Computed values

Mo2WB6 in R-3m
functional: r2SCAN+D3(BJ)-ATM+SOC
cell volume per atom: 9 Å³ per atom